Simulation summary

a-HfO2 slab with 6.7 surface OH per nm², reaction Ru(acac)3 → Ru(acac)2* + acac* (Ru(acac)3 = tris(acetylacetonato)ruthenium), cell footprint 2.39 nm², gas pressure set to 10 Pa by transition-state theory on rev-vdW-DF2//r2SCAN+rVV10 (remark: this method missed its lab check on sticking probabilities; a higher saddle may lie on the way; a lower path may exist; one patch of a glass that a learned potential made; the product can fall back, so it assumes a further step that takes 1 s; the saddle covers only part of the step; with estimated vibrations) => log10 of the net rate per site in s⁻¹ at 150 °C, ignoring competing reactions -13.6, log10 of the net rate per site in s⁻¹ at 250 °C, ignoring competing reactions -13.6, log10 of the net rate per site in s⁻¹ at 350 °C, ignoring competing reactions -14.2, log10 of the net rate per site in s⁻¹ at 450 °C, ignoring competing reactions -14.6
a-SiO2 slab with 4.1 surface OH per nm², reaction O-H* + HfCp(NMe2)3 → O-Hf(C5H5)(NMe2)2* + HNMe2 (HfCp(NMe2)3 = (cyclopentadienyl)tris(dimethylamido)hafnium) at a full inhibitor layer of CF3COOH (bound by CF3COOH + OH* → C2O2F3* + H2O; 3.4 per nm²), less one molecule per cell,, cell footprint 1.45 nm², gas pressure set to 10 Pa by transition-state theory on rev-vdW-DF2//r2SCAN+rVV10 (remark: not checked against measurements; one patch of a glass that a learned potential made; the slab has a lower form; with estimated vibrations) => log10 of the net rate per site in s⁻¹ at 150 °C, ignoring competing reactions 3.5, log10 of the net rate per site in s⁻¹ at 250 °C, ignoring competing reactions 2.2, log10 of the net rate per site in s⁻¹ at 350 °C, ignoring competing reactions 1.3
clean ruthenium (0001) surface, reaction TiBr4 → TiBr4* (between the inhibitors) at a full inhibitor layer of (dimethylamino)trimethylsilane (bound by SiMe3(NMe2) → SiC5H14N* + ½ H2; 1.9 per nm²), cell footprint 1.57 nm², gas pressure set to 10 Pa by transition-state theory on rev-vdW-DF2//r2SCAN+rVV10 (remark: not checked against measurements; from a constrained structure, not a true saddle; other bonds change too; the adsorbed precursor is ionized, so this holds only at about one per cell; the inhibitors move aside, over an unknown barrier; the product can fall back, so it assumes a further step that takes 1 s; the top may be a constrained point on the way into the layer; with estimated vibrations) => log10 of the net rate per site in s⁻¹ at 250 °C, ignoring competing reactions 3.8, log10 of the net rate per site in s⁻¹ at 400 °C, ignoring competing reactions 2.3, log10 of the net rate per site in s⁻¹ at 550 °C, ignoring competing reactions -0.5
bare (100) face of TiN, tricarbonyl(trimethylenemethane)ruthenium adsorbed on a full inhibitor layer of pentanenitrile (bound by BuCN → C5H8N* + ½ H2; 2.8 per nm²), slab cell with a surface area of 1.78 nm² by transition-state theory on r2SCAN+rVV10 (remark: not checked against measurements; its electronic state is in doubt; with estimated vibrations) => Arrhenius Ea for molecular desorption at 250 °C 0.89 eV, log10 of the frequency factor for molecular desorption in s⁻¹ at 250 °C 19.3, 150 °C rate constant for desorption as the intact molecule, as log10(k/s⁻¹) 8.7, 250 °C rate constant for desorption as the intact molecule, as log10(k/s⁻¹) 10.7, 350 °C rate constant for desorption as the intact molecule, as log10(k/s⁻¹) 12.1
bare Cu(111), HfCl4 adsorbed on a full inhibitor layer of thiophene (bound by thiophene → C4H3S* + ½ H2; 4.7 per nm²), less one molecule per cell,, 1.48 nm² cell by optB88-vdW//r2SCAN+rVV10 (remark: not checked against measurements; the inhibitors move aside, over an unknown barrier) => molecular ΔE_ads (negative for binding) -0.43 eV
a-Al2O3 slab with 7.2 surface OH per nm², reaction O-H* + MoCl5 → O-MoCl4* + HCl at a full inhibitor layer of (dimethylamino)dimethyl(3,3,3-trifluoropropyl)silane (bound by SiMe2(C2H4CF3)(NMe2) + H* → SiC5H10F3* + C2H7N; 1.8 per nm²), cell footprint 1.11 nm², gas pressure set to 10 Pa by transition-state theory on HSE06-D3(BJ)//r2SCAN+rVV10 (remark: not checked against measurements; an unconfirmed saddle; one patch of a glass that a learned potential made; the slab has a lower form; with estimated vibrations) => log10 of the net rate per site in s⁻¹ at 250 °C, ignoring competing reactions -4.4, log10 of the net rate per site in s⁻¹ at 400 °C, ignoring competing reactions -3.8, log10 of the net rate per site in s⁻¹ at 550 °C, ignoring competing reactions -3.5
clean tungsten (110) surface, reaction AlCl3 → AlCl2* + Cl* at a full inhibitor layer of butanethiol (bound by BuSH → C4H9S* + ½ H2; 6.1 per nm²), less one molecule per cell,, slab cell with a surface area of 1.48 nm² by r2SCAN+rVV10 (remark: the inhibitors move aside, over an unknown barrier; the reference layer relaxed to a lower form) => Bader atomic charge of the Al atom taking part in the reaction, at the transition state 1.78 e, Bader atomic charge of the Cl atom taking part in the reaction, at the transition state -0.67 e
OH-covered wurtzite CoO(0001) (5.7 bridging OH/nm²) as a model for the native oxide on Co, reaction O-H* + Si(nPr)(OMe)3 → O-Si(nPr)(OMe)2* + MeOH (Si(nPr)(OMe)3 = trimethoxy(propyl)silane), slab cell with a surface area of 1.40 nm² by r2SCAN+rVV10 => Si-O distance of the bond formed in the reaction, in the product geometry 1.60 Å
Si(100)-(2×1), with one Cl on each dimer atom, reaction Cl* + HfCp(NMe2)3 → NMe2* + Hf(C5H5)Cl(NMe2)2 (HfCp(NMe2)3 = (cyclopentadienyl)tris(dimethylamido)hafnium), 1.18 nm² cell by HSE06-D3(BJ)//r2SCAN+rVV10 (remark: r2SCAN+rVV10 missed its lab check on barriers; a lower path may exist; an electron probably moves on adsorption) => activation barrier relative to the adsorbed state 1.33 eV